a-Si3N4 with F and NH after structural rearrangement, one impact of a neutral 50 eV Ar atom, incident 30° off normal, on a line 0.63 Å from N 1.0 Å below the top and 1.27 Å from H 0.8 Å below the top, slab at 0 K, at peak force on the projectile; r2SCAN molecular dynamics (remark: one trajectory, not a mean; a learned potential made the glass); force on the projectile: 34.9 eV/Å; distance from the projectile to the nearest N atom: 1.56 Å; kinetic energy of the projectile: 29.60 eV
amorphous gallium zinc oxide with an atomic Ga:Zn ratio of 1:1, Ga atom (with a share of the trapped electrons; neighbours O at 1.83, 1.92 and 1.94 Å; nearest metal Zn at 2.35 Å; 3.32 Å from the defect) at interstitial H (charge -1; as a hydroxyl; nearest metals Zn at 2.5 Å, Ga at 2.6 Å, Ga at 2.6 Å, Zn at 2.7 Å and Zn at 2.9 Å); HSE06 on r2SCAN geometries (remark: such values missed their lab check; a learned potential made the glass; metals trap two of the electrons); quadrupole coupling C_Q of ⁷¹Ga: -34.1 MHz; field-gradient asymmetry η: 0.14
regular Ga–O bond near the Al2O3/GaN(0001) interface, 0.1 Å into the amorphous Al2O3 from interface 1, the Ga face, (0001), of GaN against Al2O3, total charge 0, reaction: among the atoms of Ga-O + HF, a step that breaks Ga-O, Al-F, O-H and Al-F and forms Ga-F, O-H, O-Al and O-Al; r2SCAN meta-GGA (remark: one path at one site in one model; not checked against measurements); reaction energy (final less initial state): 1.32 eV
(0001)-oriented wurtzite-phase ZnO, surface-hydroxylated to 5.6 bridging OH groups/nm², Ga atom (in C4H10Ga; bonded to 2 C, and to 2 O of the surface) of reacted GaEt3 (split into C4H10Ga (on O) and C2H5 (on Zn)), at a coverage of 0.92/nm²; PBEsol ΔSCF on r2SCAN+rVV10 geometries (remark: its lab check passed, but had no case like this; the slab has an unscreened polarization field; the slab's own field lowers the top's lines by roughly 0.2 eV against the substrate's; its calibration, in a metal, may not carry over; other products may be lower); core-level Ga 2p3/2 binding energy (from the vacuum level of the adsorbate-free surface, calibrated to one measured line): 1119.75 eV
amorphous phase of In-Ga-Zn-O with 2:1:1 cation stoichiometry, In atom (neighbours O at 2.14, 2.16, 2.16, 2.18 and 2.20 Å; H at 1.92 Å; nearest metal Zn at 2.86 Å; 1.92 Å from the defect) at an O vacancy holding one H (charge +1; as H on metal; the missing O was bonded to 3 In and 1 Zn; nearest metals In at 2.0 Å, Zn at 2.0 Å, In at 2.3 Å, In at 2.4 Å and Ga at 3.2 Å); HSE06 on r2SCAN geometries (remark: such values missed their lab check, which had only other elements; a learned potential made the glass; the sign means little, as η is near 1); quadrupole coupling C_Q of ¹¹⁵In: 117 MHz; field-gradient asymmetry η: 0.97
4H-SiC [P63mc], P on C's site next to interstitial H, on the hexagonal site of C, net spin 0 μB at charge +2 and 1 μB at charge +1, in a metastable form at charge +2; HSE06 hybrid DFT (remark: one charge is never the lowest (negative U); the pair isn't bound at some charges; one vibration describes it poorly; such barriers missed their lab check, and real ones can be far lower); classical capture barrier from the configuration-coordinate curves (hole capture at charge +1): 0.02 eV
monoclinic HfO2(001) on amorphous SiO2, Hf atom (bonded to 8 O at 2.05 to 2.60 Å; 3.3 Å from the defect's centre; 1.4 Å into the monoclinic HfO2 from the interface) at an O vacancy with added N (charge +2; spin moment 1 μB; 0.3 Å into the amorphous SiO2 from the interface) in a stack; r2SCAN ΔSCF on HSE06 geometries (remark: atoms' shifts narrowly missed their lab check; one small model of the interface; the mean of any spin-split line; includes a wider rearrangement of the stack; atoms move off their sites; the frozen core made Hf's shifts 21% too large in test molecules); core-level Hf 4f binding-energy shift (relative to the same atom without the defect): 0.76 eV
Cl-exchanged Ge(111):H (one H per top Ge atom) with 4.8 H per nm² converted to Cl, removal of one surface atom as GeCl4(g), simulation cell with a 1.25 nm² cross-section parallel to the surface; RPBE//r2SCAN+rVV10 (remark: not checked against measurements; an upper bound); removal energy (at the easiest site found, with any ligands taken from the surface): 3.24 eV
amorphous indium gallium oxide with an atomic In:Ga ratio of 1:5, O atom (bonded to 3 Ga at 1.90 to 1.92 Å), defect-free quenched configuration #5; r2SCAN meta-GGA (remark: such values missed their lab check; a learned potential made the glass); quadrupole coupling C_Q of ¹⁷O: 5.26 MHz; field-gradient asymmetry η: 0.36
BN [F-43m], nitrogen recoil atom, 4-fold coordinated by B, 184 atoms in the cell, 0 K, knock-on direction ≈3° from [110] and 33° from an outward bond vector, N atom 2.5 Å ahead and 0.1 Å off that line; r2SCAN molecular dynamics; greatest kinetic energy of any other atom (after a recoil of 11.9 eV): 2.0 eV; greatest kinetic energy of any other atom (after a recoil of 17.2 eV): 3.0 eV; greatest kinetic energy of any other atom (after a recoil of 20.6 eV): 3.5 eV; greatest kinetic energy of any other atom (after a recoil of 24.8 eV): 4.2 eV; greatest kinetic energy of any other atom (after a recoil of 27.1 eV): 4.5 eV; greatest kinetic energy of any other atom (after a recoil of 29.7 eV): 4.9 eV
α-cristobalite SiO2(101) with 4.9 single silanols per nm², reaction O-SnCl3* + H2O → O-SnCl2(OH)* + HCl (co-reactant's ligand exchange; following O-H* + SnCl4 → O-SnCl3* + HCl; the grafted Sn is bonded to one O of the surface), 1.63 nm² cell; r2SCAN+rVV10; highest occupied level of the slab (before the step, relative to vacuum): -8.24 eV; lowest unoccupied level of the slab (before the step, relative to vacuum): -3.89 eV; change in the cell's outward dipole (at the transition state, from the surface before the step): 0.04 e Å
MoSSe bilayer (SMoSe/SeMoS from the bottom) at the half-way registry between AbA BcB and AbA CaC, under a normal load of 8 GPa, stacking sequence read from the bottom, uppercase = anion; DFT-LDA (remark: not checked against measurements); energy (enthalpy) relative to AbA BcB stacking: 70.23 meV per unit cell; interlayer spacing between the facing atomic planes: 2.733 Å
loss of the acetylacetonate ligand from Al(acac)(CH3)2* giving Al(CH3)2* + acac* on Ru(10-11), acac: acetylacetonate; harmonic transition-state theory on optB88-vdW//rev-vdW-DF2 (remark: the same calculation in rev-vdW-DF2 missed its lab check on barriers; the path may rise further; only an estimate, as no saddle converged); log10 of the forward rate constant in s⁻¹ (200 °C): -2.6; log10 of the forward rate constant in s⁻¹ (300 °C): 0.4; log10 of the forward rate constant in s⁻¹ (400 °C): 2.5; log10 of the backward rate constant in s⁻¹ (300 °C, per site at unit coverages): 4.9; log10 of the reaction probability per collision from the gas (300 °C): 0.0
one extra Co atom in a BPSG network with three B and two P to every 14 Si, defect charge +1, energetically preferred site of each cell, arithmetic mean over cells; r2SCAN meta-GGA (remark: the glass is a bond-switching model); Bader charge of Co: 0.83 e; net spin moment: 2 μB
hydrogen interstitial defect in a-In-Ta-O, In/Ta = 5/1, site average; HISS (remark: a learned potential made the glass; not checked against measurements); lowest single-hop barrier (charge +1, the proton moves to another O): 0.63 eV
bare Co(0001) slab, O atom (bonded to S, and to Co of the surface) of intact adsorbed MeSO3H, at a coverage of 1.19/nm²; r2SCAN ΔSCF on r2SCAN+rVV10 geometries (remark: its lab check passed, but had no case like this; at best metastable, as a reacted form is lower); core-level O 1s binding energy (from the Fermi level, calibrated to one measured line): 532.09 eV
Ge on Si's site near the interface of pseudomorphic Si0.5Ge0.5 on Si(001), 7.5 Å into Si from interface 1, 4-fold Si-coordinated site; TASK (remark: one site in one model; shallow levels aren't counted); stable charge across the gap of Si0.5Ge0.5: 0.00 e
InGaZnO4 (amorphous), reaction Zn-O + CH3OH → Zn-OCH3 + H-O of one molecule with one Zn-O bond, for cleavage of one typical 1.99 Å bond between the Zn under attack (bound to 5 O) and the departing O (bound to 3 Zn and 1 Ga, at 101°, 105° and 132° to that bond); transition-state theory on r2SCAN+rVV10 (remark: not checked against measurements; a learned potential made the glass; other bonds change too; a higher saddle may lie on the way; no tunnelling or back reaction); log10 of the prefactor in s⁻¹ (including the zero-point term, 25 °C): 12.7; log10 of the prefactor in s⁻¹ (including the zero-point term, 400 °C): 12.9; log10 of the prefactor in s⁻¹ (including the zero-point term, 900 °C): 13.0
baddeleyite (O2Zr), Y substitutional on Zr, charge +1, spin 1, about C1 symmetry, nucleus: O with 2 Zr at 2.12 to 2.14 Å, 1 O at 2.26 Å and 1 Y at 2.26 Å, 2.65 Å from the atom with the most spin; PBEsol on HSE06 geometries (remark: a lower, rearranged state exists); isotropic ¹⁷O hyperfine coupling a: -21.5 MHz; axial ¹⁷O hyperfine coupling b (A∥ = a + 2b): -31.2 MHz; quadrupole coupling eQVzz/h of ¹⁷O: -7.23 MHz; net spin on the atom (in its Voronoi cell): 0.415 electrons
adsorbate-free Ir(111) surface, ordered monolayer of the carboxylic acid C11H5F17O2 (R-COOH → RCOO* + ½ H2, R = 1H,1H,2H,2H-perfluorodecyl), molecular coverage 2.62 nm⁻², 1 per periodic cell; optB88-vdW on rev-vdW-DF2 geometries (remark: not checked against measurements; noisy by about 0.05 eV); work function of the uncoated surface: 5.78 eV
hydrogen interstitial defect in a-In-Sn-O, In/Sn = 9/1, EF − E_CBM = 0, Δμ = 0 with respect to ½H2; r2SCAN meta-GGA (remark: a learned potential made the glass; not checked against measurements); standard deviation over sites of the formation energy (charge +1): 0.16 eV; standard deviation over sites of the formation energy (charge -1, counting only the hydride at -1): 0.27 eV
regular Si–N bond near the nitrided SiO2/Si(001) interface, 1.5 Å into the amorphous SiO2 from interface 1, total charge 0, reaction: Si-N + HCl → Si-Cl + H-N; HISS (remark: one path at one site in one model; may include a change elsewhere in the stack; not checked against measurements); energy of the initial state relative to the neutral site alone and HCl in the gas: 0.89 eV; energy of the transition state relative to the neutral site alone and HCl in the gas: 3.91 eV; energy of the final state relative to the neutral site alone and HCl in the gas: 1.29 eV
an O vacancy with added 2 F near the interface of Si4O5N2 on Si(001), 0.6 Å into the Si from interface 2; r2SCAN meta-GGA (remark: one site in one model; one charge is only metastable; a nearby site is lower; a lower state of another sort isn't counted; the same calculation in HSE06 missed its lab check); transition level above valence band of Si (+2/+1): -0.24 eV; transition level above valence band of Si (+2/0): -0.41 eV
baddeleyite-type HfO2, Rh substitutional on Hf, at the chemical-potential limit giving the lowest formation energy, Δμ(Rh) = -0.32 eV, Δμ(Hf) = -8.85 eV (elemental references); r2SCAN with HSE06 band edges (remark: an unsure finite-size correction; not checked against measurements); formation energy with Fermi level at valence band top (charge -4): 17.61 eV; formation energy with Fermi level at valence band top (charge -5): 22.60 eV
gaseous PdCl2(cod), name: dichloro(1,5-cyclooctadiene)palladium; binary-encounter-Bethe (BEB) theory on Hartree-Fock orbitals with an ωB97M-V threshold (remark: not checked against measurements); peak total electron-impact ionization cross section: 29.1 Å²; electron energy at the peak of the ionization cross section: 76 eV
amorphous In-Zn oxide (In:Zn = 1:2), Zn atom (bonded to 4 O; 3.32 Å from the defect) at an O vacancy holding one H (charge -1; as H on metal; the missing O was bonded to 4 Zn; nearest metals Zn at 1.7 Å, Zn at 1.7 Å, Zn at 1.9 Å, Zn at 2.3 Å and Zn at 3.2 Å); r2SCAN meta-GGA (remark: not checked against measurements; a learned potential made the glass; it may ionize in a larger cell; metals trap two of the electrons, and in HSE06 such forms are almost never as stable as charge +1; without the cell's charged background, about 0.2 eV higher per unit of positive charge; with the core hole its sign may differ); initial-state Zn 1s binding-energy shift (relative to its element's mean in the defect-free film): 0.05 eV; initial-state Zn 1s binding-energy shift (relative to the same atom without the defect): -0.02 eV
β-Ga2O3 [C2/m], Be on Ga's site next to C on O's site, charge +3, on the Ga site with 6 O at 1.94 to 2.07 Å and the O site with 4 Ga at 1.87 to 2.07 Å, atom: Be with 4 O at 1.56 to 1.82 Å and 2 Ga at 2.53 Å, part of the defect; r2SCAN ΔSCF (remark: such values missed their lab check, which had only other elements); core-level Be 1s binding-energy shift (relative to Be on Ga's site at charge -1): 2.15 eV
bare hexagonal La2O3(0001) surface, C atom (bonded to O and 2 C) of intact adsorbed acetylacetone (enol), at a coverage of 0.83/nm²; r2SCAN ΔSCF on r2SCAN+rVV10 geometries (remark: not checked against measurements; at best metastable, as a reacted form is lower); initial-state part of the C 1s shift (relative to C bonded to O and 2 C in gaseous Hacac, 1.25, 1.43 and 1.50 Å from its heavy neighbours): -0.60 eV
fluorine incorporated in place of oxygen in an amorphous Ga-Zn-O network (Ga-to-Zn ratio of 5 to 1), at an O position whose bonds measured 1.81 and 1.92 Å to Ga and 2.02 Å to Zn before the defect was introduced; HSE06 hybrid DFT (remark: a learned potential made the glass; not checked against measurements; one site in one model); reaction energy of filling the O vacancy (negative if favourable) (from ½F2, charge 0 when empty and +1 when filled, Fermi level at the conduction band minimum): -3.72 eV; reaction energy of filling the O vacancy (negative if favourable) (from ½F2, charge +2 when empty and +1 when filled, Fermi level at the conduction band minimum): -5.09 eV
zinc-blende InP [F-43m], Cd on In's site next to Se on P's site, charge 0, atom: In with 3 P at 2.54 Å and 1 Se at 2.68 Å, 2.7 Å from the defect; r2SCAN meta-GGA; Bader charge of In (ground state): 0.85 e; change in the Bader charge of In (from the perfect crystal): 0.03 e
amorphous gallium zinc oxide with an atomic Ga:Zn ratio of 2:1, Ga atom (bonded to 4 O; 3.92 Å from the defect) at interstitial H (charge +1; as a hydroxyl; nearest metals Ga at 2.3 Å, Ga at 2.4 Å, Ga at 2.6 Å, Ga at 3.3 Å and Ga at 3.3 Å); r2SCAN meta-GGA (remark: such values missed their lab check; a learned potential made the glass); quadrupole coupling C_Q of ⁷¹Ga: 18.6 MHz; field-gradient asymmetry η: 0.84
single Re atom on unsupported 1H-phase WSe2 monolayer with one substitutional O at an upper-face Se site; HSE06+rVV10 on r2SCAN+rVV10 geometries (remark: the same calculation in r2SCAN+rVV10 missed its lab check; a lower state that displaces an atom of the sheet isn't counted); binding energy (at its deepest site, against the free atom, positive if bound): 2.38 eV; energy relative to an adatom on the pristine sheet (at its deepest site): -1.83 eV